Q: What does vdW-DF-cx give for CrCoO3 (space group R3c) (remark: not the ground state)?
A: The net magnetic moment μ is 0.0 μB/atom.

Q: What does PBEsol give for Al$_3$GaSc$_2$N$_6$ (space group #8) (-1% axial strain in the [100] direction)?
A: The lattice parameter a is 13.07 Å, the cell parameter along the b axis is 3.003 Å, the c lattice constant is 5.962 Å, the volumetric mass density is 4.734 g/cc, the ⟨d$_{NN}$⟩ is 2.051 Å and the minimum first-shell distance around Sc is 2.110 Å.

Q: What does PBE give for PdCuSn8 (space group C222)?
A: The volume is 25 Å³ per atom.

Task: estimate the PET-MAD-S 1.6 (machine-learned potential) result for TiNb$_2$C$_3$ (space group #164).
Answer: elastic stiffness coefficient c$_{44}$ 193.6 GPa